HSE06@PBE run on (11-20)-oriented lanthanum lutetium oxide surface (space group P3m1), 7.5 Å thick finished: ionization potential = 5.47 eV